Relaxed structures from a DFT study of these cases:
- the C-C pair (C off-centre on a vacant Ni site) in NiSi (Pnma); MnP type structure, 96-site supercell
- C off-centre on a vacant Ni site in NiSi (Pnma); MnP type structure, 96-site supercell

They can include metastable forms, forms that only their symmetry keeps from distorting, and reference structures, such as a clean host or a free molecule. Many lattices were held, and may come from another functional. Learned potentials proposed many of the starting structures, and made any amorphous part.

A supercell with C in place of Ni and C in place of Ni (2 C, 46 Ni and 48 Si atoms), relaxed in r2SCAN:
96
Lattice="0 0 -11.1399 0 -10.0301 -5.5699 -10.2255 0 -5.5699" pbc="T T T"
Ni -10.178 -9.183 -21.185
Si -9.324 -9.235 -19.004
Si -9.275 -5.84 -19.02
Ni -7.72 -7.551 -18.438
Ni -5.172 -7.522 -17.78
Si -6.722 -9.238 -17.213
Si -6.799 -5.84 -17.179
Si -8.565 -7.502 -16.236
Si -3.49 -7.494 -16.245
Si -8.632 -4.157 -16.236
Si -8.632 -0.858 -16.236
Ni -10.165 -9.169 -15.657
Ni -5.068 -9.175 -15.714
Ni -5.103 -5.817 -15.656
Ni -10.178 -5.862 -15.615
C -6.051 -2.508 -15.348
Ni -7.615 -9.179 -14.988
Ni -2.508 -9.164 -14.962
Ni -7.637 -5.797 -14.969
Ni -2.522 -5.821 -14.987
Ni -7.936 -2.508 -14.902
Si -6.045 -7.5 -14.405
Si -0.91 -7.5 -14.367
Si -6.048 -4.103 -14.436
Si -6.048 -0.912 -14.436
Si -3.513 -2.508 -13.688
Si -9.275 -9.205 -13.45
Si -4.194 -9.114 -13.538
Si -4.214 -5.81 -13.465
Si -9.324 -5.81 -13.434
Si -9.449 -2.508 -13.35
Ni -7.72 -7.494 -12.868
Ni -2.596 -7.501 -12.868
Ni -7.709 -4.174 -12.861
Ni -7.709 -0.842 -12.861
Ni -2.527 -4.331 -12.815
Ni -2.527 -0.684 -12.815
Ni -5.051 -3.984 -12.345
Ni -5.051 -1.031 -12.345
Ni -5.172 -7.523 -12.21
Ni -0.024 -7.538 -12.179
Ni -0.033 -4.195 -12.183
Si -1.668 -2.508 -11.666
Si -6.799 -9.205 -11.609
Si -1.679 -9.2 -11.582
Si -6.722 -5.808 -11.643
Si -6.74 -2.508 -11.624
Si -1.608 -5.919 -11.537
Si -3.49 -7.551 -10.675
Si -8.565 -7.543 -10.666
Si -8.566 -4.188 -10.681
Si -3.464 -4.201 -10.685
Si -8.566 -0.827 -10.681
Si -3.464 -0.814 -10.685
Ni -5.103 -9.229 -10.086
Ni -10.165 -5.876 -10.087
Ni -5.068 -5.87 -10.144
Ni -5.05 -2.508 -10.096
Ni -0.054 -2.508 -10.067
Ni -10.14 -2.508 -10.044
Ni -7.637 -9.248 -9.399
Ni -2.522 -9.224 -9.417
Ni -7.615 -5.866 -9.418
Ni -2.508 -5.882 -9.392
Ni -7.614 -2.508 -9.419
Ni -2.539 -2.508 -9.41
Si -6.038 -4.204 -8.879
Si -6.038 -0.811 -8.879
Si -6.045 -7.546 -8.835
Si -0.91 -7.545 -8.797
Si -0.965 -4.19 -8.776
Si -0.965 -0.825 -8.776
Si -4.194 -5.932 -7.968
Si -4.214 -9.235 -7.895
Si -9.33 -2.508 -7.886
Si -4.247 -2.508 -7.838
Ni -2.596 -7.544 -7.298
Ni -7.68 -4.084 -7.251
Ni -2.637 -4.147 -7.255
Ni -7.68 -0.931 -7.251
Ni -2.637 -0.868 -7.255
Ni -5.181 -4.358 -6.766
Ni -5.181 -0.657 -6.766
Ni -0.024 -7.507 -6.609
Ni -0.111 -4.186 -6.549
Ni -0.111 -0.829 -6.549
Si -1.608 -9.126 -5.967
Si -1.679 -5.845 -6.012
Si -6.341 -2.508 -6.019
Si -1.756 -2.508 -5.756
Si -3.64 -4.177 -5.149
Si -3.64 -0.838 -5.149
C -3.283 -2.508 -4.438
Si -0.897 -4.204 -3.238
Si -0.897 -0.811 -3.238
Ni -0.033 -0.82 -1.043

A supercell with C in place of Ni and C in place of Ni (2 C, 46 Ni and 48 Si atoms), relaxed in r2SCAN:
96
Lattice="0 0 -11.1399 0 -10.0301 -5.5699 -10.2255 0 -5.5699" pbc="T T T"
Ni -10.162 -9.167 -21.255
Si -9.315 -9.166 -19.037
Si -9.283 -5.831 -19.017
Ni -7.706 -7.527 -18.406
Ni -5.153 -7.525 -17.716
Si -6.748 -5.837 -17.165
Si -6.743 -9.208 -17.121
Si -8.575 -7.541 -16.214
Si -3.479 -7.527 -16.227
Si -8.596 -4.182 -16.245
Si -8.59 -0.847 -16.214
Ni -10.194 -9.189 -15.652
Ni -10.192 -5.87 -15.665
Ni -10.192 -2.534 -15.662
Ni -5.066 -9.274 -15.584
Ni -5.07 -5.804 -15.641
C -5.833 -2.407 -15.226
Ni -2.509 -9.186 -15.005
Ni -2.503 -5.873 -14.962
Ni -7.639 -5.839 -14.97
Ni -7.593 -9.216 -14.92
Ni -7.791 -2.53 -14.905
Si -6.025 -7.518 -14.4
Si -0.895 -7.523 -14.386
Si -6.073 -4.153 -14.419
Si -6.094 -0.756 -14.381
Si -4.266 -2.475 -13.656
Si -9.33 -5.85 -13.464
Si -9.301 -9.214 -13.445
Si -4.152 -9.221 -13.431
Si -4.201 -5.856 -13.45
Si -9.374 -2.527 -13.389
Ni -7.722 -7.5 -12.888
Ni -2.586 -7.534 -12.879
Ni -2.632 -4.157 -12.93
Ni -2.631 -0.832 -12.915
Ni -7.716 -4.188 -12.844
Ni -7.743 -0.796 -12.838
Ni -5.159 -4.1 -12.265
Ni -5.155 -7.57 -12.209
Ni -0.034 -7.503 -12.185
Ni -0.032 -4.184 -12.198
Ni -5.165 -0.87 -12.234
Si -6.754 -9.189 -11.593
Si -1.629 -9.191 -11.605
Si -6.746 -5.847 -11.623
Si -1.65 -5.833 -11.636
Si -6.775 -2.488 -11.578
Si -1.637 -2.509 -11.643
Si -8.569 -7.514 -10.706
Si -3.478 -7.537 -10.685
Si -8.588 -4.164 -10.661
Si -3.483 -4.166 -10.729
Si -3.45 -0.855 -10.701
Si -8.589 -0.834 -10.636
Ni -10.168 -5.853 -10.078
Ni -5.072 -5.848 -10.133
Ni -10.207 -2.501 -10.091
Ni -5.093 -9.116 -10.023
Ni -5.06 -2.473 -10.046
Ni -2.555 -9.248 -9.461
Ni -7.631 -9.17 -9.405
Ni -7.626 -5.84 -9.408
Ni -2.519 -5.847 -9.444
Ni -7.595 -2.512 -9.365
Ni -2.482 -2.548 -9.441
Si -0.851 -0.817 -8.891
Si -6.041 -7.476 -8.781
Si -0.943 -7.542 -8.833
Si -6.016 -4.202 -8.831
Si -0.91 -4.208 -8.813
Si -5.96 -0.869 -8.624
Si -4.209 -9.171 -7.879
Si -4.185 -5.898 -7.928
Si -4.132 -2.587 -7.899
Si -9.319 -2.51 -7.895
Ni -2.435 -0.813 -7.375
Ni -2.599 -7.534 -7.302
Ni -2.595 -4.203 -7.305
Ni -7.67 -4.126 -7.248
Ni -7.66 -0.92 -7.186
C -4.392 -0.937 -7.053
Ni -5.132 -4.257 -6.687
Ni -0.057 -7.52 -6.632
Ni -0.063 -4.207 -6.595
Ni -0.033 -0.809 -6.617
Si -1.636 -2.496 -6.066
Si -1.637 -9.21 -6.049
Si -1.657 -5.86 -6.004
Si -6.492 -2.522 -5.875
Si -3.734 -0.821 -5.264
Si -3.472 -4.184 -5.117
Ni -2.566 -2.424 -3.954
Si -0.924 -4.16 -3.265
Si -0.906 -0.833 -3.245
Ni -0.018 -0.843 -1.048

A supercell with C in place of Ni and C in place of Ni (2 C, 46 Ni and 48 Si atoms), relaxed in r2SCAN:
96
Lattice="0 0 -11.1399 0 -10.0301 -5.5699 -10.2255 0 -5.5699" pbc="T T T"
Ni -10.179 -9.216 -21.222
Si -9.295 -9.139 -19.002
Si -9.243 -5.803 -18.991
Ni -7.63 -7.4 -18.346
Ni -5.11 -7.681 -17.842
Ni -10.217 -4.179 -17.735
Si -6.78 -9.171 -17.175
Si -6.162 -5.831 -16.98
Si -3.463 -7.539 -16.288
Si -8.593 -7.49 -16.229
Si -8.588 -4.179 -16.196
Si -8.593 -0.868 -16.229
Ni -10.179 -9.173 -15.652
Ni -5.083 -9.152 -15.692
Ni -10.208 -5.841 -15.648
Ni -10.208 -2.517 -15.648
C -5.83 -5.796 -15.124
C -5.83 -2.562 -15.124
Ni -7.642 -9.178 -14.967
Ni -2.495 -9.195 -15.008
Ni -2.502 -5.861 -15.02
Ni -7.822 -5.853 -14.86
Ni -7.822 -2.505 -14.86
Si -6.121 -7.532 -14.373
Si -0.888 -7.519 -14.379
Si -6.121 -0.826 -14.373
Si -6.255 -4.179 -14.268
Si -4.31 -5.825 -13.689
Si -4.31 -2.533 -13.689
Si -4.181 -9.103 -13.545
Si -9.295 -9.25 -13.432
Si -9.431 -5.865 -13.37
Si -9.431 -2.493 -13.37
Ni -2.677 -4.179 -12.956
Ni -2.616 -7.466 -12.92
Ni -2.616 -0.893 -12.92
Ni -7.765 -7.553 -12.818
Ni -7.765 -0.805 -12.818
Ni -7.834 -4.179 -12.748
Ni -5.176 -7.486 -12.25
Ni -5.196 -4.179 -12.257
Ni -5.176 -0.872 -12.25
Ni -0.024 -7.475 -12.186
Si -6.78 -9.217 -11.605
Si -1.648 -9.137 -11.62
Si -6.797 -5.861 -11.589
Si -1.655 -5.806 -11.633
Si -1.655 -2.553 -11.633
Si -6.797 -2.498 -11.589
Si -3.49 -7.527 -10.72
Si -3.494 -4.179 -10.723
Si -3.49 -0.832 -10.72
Si -8.606 -7.533 -10.641
Si -8.627 -4.179 -10.59
Si -8.606 -0.825 -10.641
Ni -5.083 -9.237 -10.122
Ni -10.191 -5.862 -10.066
Ni -5.077 -5.863 -10.13
Ni -10.191 -2.496 -10.066
Ni -5.077 -2.495 -10.13
Ni -7.642 -9.21 -9.398
Ni -2.495 -9.193 -9.439
Ni -7.595 -5.857 -9.376
Ni -2.526 -5.869 -9.441
Ni -7.595 -2.502 -9.376
Ni -2.526 -2.489 -9.441
Si -6.023 -7.55 -8.842
Si -0.919 -7.535 -8.82
Si -5.994 -4.179 -8.841
Si -0.946 -4.179 -8.826
Si -6.023 -0.809 -8.842
Si -0.919 -0.824 -8.82
Si -4.181 -9.285 -7.975
Si -4.19 -5.935 -7.922
Si -9.243 -2.556 -7.852
Si -4.19 -2.423 -7.922
Ni -2.595 -7.568 -7.331
Ni -2.596 -4.179 -7.346
Ni -2.595 -0.79 -7.331
Ni -7.63 -0.959 -7.206
Ni -7.528 -4.179 -7.103
Ni -5.004 -4.179 -6.789
Ni -5.11 -0.678 -6.702
Ni -0.074 -7.581 -6.599
Ni -0.106 -4.179 -6.57
Ni -0.074 -0.778 -6.599
Si -1.648 -9.251 -6.05
Si -1.663 -5.877 -6.045
Si -1.663 -2.481 -6.045
Si -6.162 -2.527 -5.84
Si -3.421 -4.179 -5.183
Si -3.463 -0.819 -5.149
Ni -2.502 -2.497 -3.88
Si -0.885 -4.179 -3.218
Si -0.888 -0.839 -3.239
Ni -0.024 -0.884 -1.046

A supercell with C in place of Ni and C in place of Ni (2 C, 46 Ni and 48 Si atoms), relaxed in r2SCAN:
96
Lattice="0 0 -11.1399 0 -10.0301 -5.5699 -10.2255 0 -5.5699" pbc="T T T"
Ni -10.139 -9.177 -21.187
Si -9.32 -9.185 -18.998
Si -9.262 -5.797 -19.016
Ni -7.728 -7.51 -18.434
Ni -5.18 -7.501 -17.768
Si -6.783 -9.189 -17.165
Si -6.784 -5.823 -17.191
Si -3.478 -7.508 -16.268
Si -8.636 -7.568 -16.227
Si -8.572 -4.168 -16.224
Si -8.513 -0.865 -16.14
Ni -5.043 -9.22 -15.736
Ni -10.178 -5.848 -15.67
Ni -5.097 -5.845 -15.667
Ni -10.167 -2.534 -15.587
C -5.813 -2.53 -15.122
Ni -7.645 -9.21 -14.962
Ni -2.498 -9.2 -15.043
Ni -7.649 -5.877 -14.986
Ni -2.5 -5.861 -14.986
Ni -7.782 -2.547 -14.845
Si -6.039 -7.552 -14.434
Si -0.885 -7.511 -14.396
Si -6.11 -4.236 -14.357
Si -6.084 -0.811 -14.363
Si -4.296 -2.506 -13.713
Si -4.175 -9.139 -13.552
Si -9.331 -5.868 -13.463
Si -4.206 -5.825 -13.487
Si -9.253 -9.265 -13.405
Si -9.389 -2.507 -13.348
Ni -7.711 -7.533 -12.879
Ni -2.584 -7.496 -12.93
Ni -2.621 -4.154 -12.906
Ni -7.76 -4.206 -12.811
Ni -7.749 -0.81 -12.821
Ni -5.164 -0.859 -12.265
C -1.871 -0.864 -12.337
Ni -5.169 -7.509 -12.246
Ni -0.051 -7.493 -12.198
Ni -0.003 -4.156 -12.188
Ni -5.171 -4.13 -12.234
Si -6.741 -9.206 -11.604
Si -1.659 -9.156 -11.598
Si -6.774 -5.851 -11.613
Si -1.631 -5.821 -11.644
Si -1.58 -2.567 -11.573
Si -6.782 -2.495 -11.586
Si -3.383 -0.841 -10.879
Si -3.501 -7.471 -10.769
Si -8.554 -7.524 -10.675
Si -3.471 -4.165 -10.71
Si -8.64 -4.132 -10.622
Si -8.613 -0.833 -10.65
Ni -5.063 -9.215 -10.083
Ni -10.164 -5.852 -10.079
Ni -5.085 -5.83 -10.149
Ni -5.033 -2.474 -10.111
Ni -0.039 -9.335 -9.965
Ni -2.547 -9.029 -9.465
Ni -2.501 -5.878 -9.46
Ni -7.613 -9.184 -9.381
Ni -7.613 -5.825 -9.412
Ni -7.619 -2.485 -9.381
Ni -2.512 -2.484 -9.433
Si -6.013 -4.159 -8.851
Si -6.033 -7.516 -8.832
Si -0.884 -7.545 -8.826
Si -0.918 -4.21 -8.815
Si -6.002 -0.817 -8.814
Si -0.92 -0.816 -8.808
Si -4.175 -5.941 -7.985
Si -4.199 -9.175 -7.905
Si -9.299 -2.481 -7.877
Si -4.196 -2.504 -7.854
Ni -2.605 -4.216 -7.363
Ni -2.576 -7.566 -7.305
Ni -2.608 -0.813 -7.298
Ni -7.625 -4.019 -7.212
Ni -7.617 -0.976 -7.179
Ni -5.115 -4.34 -6.732
Ni -5.088 -0.699 -6.671
Ni -0.017 -7.557 -6.623
Ni -0.072 -4.209 -6.596
Ni -0.102 -0.813 -6.583
Ni -10.096 -0.86 -6.516
Si -1.682 -2.532 -6.058
Si -1.566 -9.177 -6.015
Si -1.634 -5.876 -6.041
Si -6.151 -2.531 -5.838
Si -3.484 -4.267 -5.201
Si -3.447 -0.816 -5.061
Ni -0.045 -2.375 -4.422
Ni -2.55 -2.641 -3.951
Si -0.897 -4.155 -3.251
Si -1.487 -0.85 -3.051

A supercell with C in place of Ni and C in place of Ni (2 C, 46 Ni and 48 Si atoms), relaxed in r2SCAN:
96
Lattice="0 0 -11.1399 0 -10.0301 -5.5699 -10.2255 0 -5.5699" pbc="T T T"
Ni -10.199 -9.229 -21.223
Si -9.338 -9.215 -19.022
Si -9.295 -5.835 -19.005
Ni -7.721 -7.521 -18.424
Ni -5.153 -7.485 -17.758
Si -6.776 -5.815 -17.155
Si -6.741 -9.12 -17.11
Si -3.471 -7.49 -16.254
Si -8.597 -7.506 -16.228
Si -8.631 -4.169 -16.241
Si -8.631 -0.846 -16.241
Ni -10.18 -9.185 -15.651
Ni -5.057 -9.156 -15.672
Ni -10.199 -5.816 -15.653
Ni -5.082 -5.783 -15.638
C -8.259 -2.508 -15.31
C -6.698 -2.508 -15.304
Ni -2.507 -9.189 -15.009
Ni -2.503 -5.858 -14.979
Ni -7.648 -5.828 -14.968
Ni -7.624 -9.174 -14.928
Si -6.037 -7.485 -14.388
Si -0.905 -7.536 -14.391
Si -6.153 -4.109 -14.408
Si -6.153 -0.906 -14.408
Si -4.172 -9.14 -13.522
Si -4.21 -5.859 -13.465
Si -9.338 -5.83 -13.452
Si -8.944 -2.508 -13.501
Si -9.295 -9.21 -13.435
Si -4.126 -2.508 -13.435
Ni -7.721 -7.524 -12.854
Ni -2.584 -7.529 -12.878
Ni -2.6 -4.219 -12.892
Ni -2.6 -0.796 -12.892
Ni -7.715 -4.347 -12.756
Ni -7.715 -0.668 -12.756
Ni -5.153 -7.56 -12.189
Ni -0.047 -7.519 -12.191
Ni -5.178 -4.156 -12.247
Ni -0.058 -4.182 -12.212
Ni -5.178 -0.859 -12.247
Si -6.817 -2.508 -11.668
Si -1.721 -2.508 -11.657
Si -6.776 -9.23 -11.585
Si -1.619 -9.226 -11.611
Si -1.644 -5.857 -11.608
Si -6.741 -5.925 -11.54
Si -3.471 -7.555 -10.685
Si -8.597 -7.539 -10.658
Si -3.507 -4.182 -10.702
Si -3.507 -0.833 -10.702
Si -8.587 -4.206 -10.637
Si -8.587 -0.809 -10.637
Ni -0.116 -2.508 -10.155
Ni -5.082 -9.262 -10.068
Ni -10.18 -5.86 -10.081
Ni -5.057 -5.889 -10.102
Ni -10.178 -2.508 -10.085
Ni -5.105 -2.508 -10.104
Ni -7.648 -9.217 -9.398
Ni -2.503 -9.188 -9.409
Ni -7.624 -5.871 -9.358
Ni -2.507 -5.857 -9.439
Ni -7.619 -2.508 -9.41
Ni -2.578 -2.508 -9.413
Si -6.037 -7.56 -8.818
Si -0.905 -7.509 -8.821
Si -6.026 -4.202 -8.839
Si -0.945 -4.147 -8.822
Si -0.945 -0.868 -8.822
Si -6.026 -0.813 -8.839
Si -4.172 -5.905 -7.952
Si -4.21 -9.186 -7.895
Si -9.316 -2.508 -7.888
Si -4.229 -2.508 -7.844
Ni -2.584 -7.516 -7.308
Ni -2.601 -4.175 -7.301
Ni -2.601 -0.84 -7.301
Ni -7.662 -4.07 -7.231
Ni -7.662 -0.945 -7.231
Ni -5.11 -4.308 -6.69
Ni -0.016 -4.082 -6.667
Ni -0.016 -0.933 -6.667
Ni -5.11 -0.707 -6.69
Ni -0.047 -7.527 -6.621
Si -1.644 -9.188 -6.039
Si -1.619 -5.819 -6.042
Si -6.314 -2.508 -6.018
Si -1.671 -2.508 -6.02
Si -3.512 -4.165 -5.084
Si -3.512 -0.85 -5.084
Ni -2.531 -2.508 -3.85
Si -0.905 -4.188 -3.259
Si -0.905 -0.827 -3.259
Ni -0.058 -0.833 -1.073
